Computed values

crystal, symmetry, functional, remark, result
bilayer with BiITe on top of antimonene, -, r2SCAN+rVV10, -, binding energy 12.0 meV/Å²; spacing 3.68 Å; interface dipole -0.0161 eV
Pm-3m BaZrO3(100) on Fm-3m MgO(100), -, r2SCAN+rVV10 with HSE06 band edges, -, valence offset (film less substrate) -0.262 eV; conduction offset (film less substrate) -2.28 eV
orthorhombic YB₂C₄, "Ibam, orthorhombic", DFT (PBEsol), -, shear modulus 83 GPa; Young's modulus 214 GPa
R-3m RbYS2(0001) on Pnma PbBi2S4(100), -, r2SCAN+rVV10 with HSE06 band edges, -, valence offset (film less substrate) -0.320 eV; conduction offset (film less substrate) 1.62 eV
cubic BaO (100)/tetragonal Sr₄P₂O (001) heterointerface, -, r2SCAN+rVV10 with HSE06 band edges, -, valence offset (film less substrate) -1.66 eV; conduction offset (film less substrate) -0.343 eV
Mo/CdTe (110) contact, -, DFT (r2SCAN), -, interface energy 1.49 J/m²
rhombohedral CaSnF₆ (011̄2)/cubic AlAs (110) junction, -, r2SCAN+rVV10, -, work of separation 0.677 J/m²; shortest distance across 1.84 Å; interface dipole -1.36 eV
fcc Pt (100)/cubic HfN (100) junction, -, r2SCAN+rVV10, -, work of separation 4.38 J/m²; shortest distance across 2.23 Å; contact potential 3.65 eV
P4/nmm CaHI(001) on P63/mmc BN(0001), -, r2SCAN+rVV10, -, work of separation 0.252 J/m²; shortest distance across 3.61 Å; interface dipole 0.261 eV
ErAs/CdSe (0001̄) contact, -, DFT (r2SCAN), -, interface energy -0.742 J/m²
junction between AgNbO₃ and LaGaO₃ grown on AgNbO₃(001), -, a dielectric-dependent hybrid with spin–orbit coupling, this method failed a lab check: barrier for electrons, electron barrier from the first layer into the second 2.56 eV
cubic SrTe (100)/orthorhombic SrCaSi (100) junction, -, r2SCAN+rVV10, -, work of separation 0.720 J/m²; shortest distance across 3.14 Å; interface dipole 0.507 eV